First-principles data

Q: What does rVV10 give for ScBiAs2Se4Te2 (Cm, monoclinic)?
A: The hole eff. mass (directional harmonic avg.) is 0.483 m₀, the maximum zone-centre phonon frequency ω_max of the modelled cell is 241.7 cm^-1 and the E_mix (ref. ScAs3Se4Te2 and ScBi3Se4Te2, both Cm) is -1.603 meV atom⁻¹.

Q: What does HSE give for Na2Ag3F4Br (Cm, monoclinic)?
A: The hole eff. mass (directional harmonic avg.) is 1.645 m₀.

Task: estimate the EV93 result for Sr2Hf2ZrO8 (C2/m, monoclinic).
Answer: hole eff. mass (directional harmonic avg.) 2.629 m₀

Q: What does HSE06+D3(BJ) give for Ag2ThBr6 (P-31m, trigonal) (remark: doubtful)?
A: The hole eff. mass (directional harmonic avg.) is 1.044 m₀.

Q: What does PBEsol+D3(BJ) give for InGaAl4P2Sb4 (Cm, monoclinic)?
A: The hole eff. mass (directional harmonic avg.) is 0.156 m₀.

Task: estimate the BEEF-vdW result for LaGaOSeS (P21/m, monoclinic) (remark: doubtful).
Answer: hole eff. mass (directional harmonic avg.) 2.231 m₀

Q: What does TASK give for NaAgCdS2 (P3m1, trigonal) (remark: doubtful)?
A: The hole eff. mass (directional harmonic avg.) is 0.445 m₀.

Q: What does mBJ give for YAuTe2 (R-3m, rhombohedral)?
A: The hole eff. mass (directional harmonic avg.) is 0.377 m₀.

Task: estimate the r2SCAN+D3(BJ)-ATM result for MgGa2Se2STe (P1, triclinic) (remark: doubtful).
Answer: hole eff. mass (directional harmonic avg.) 0.497 m₀

Q: What does LDA+U give for HgZn4STe4 (I-4, tetragonal)?
A: The hole eff. mass (directional harmonic avg.) is 0.216 m₀.

Q: What does PBEsol+D3 give for Ca2CdZn3Te6 (P3m1, trigonal)?
A: The hole eff. mass (directional harmonic avg.) is 0.299 m₀.

Task: estimate the r²SCAN result for NaLi2YAs2 (P-3m1, trigonal).
Answer: hole eff. mass (directional harmonic avg.) 0.276 m₀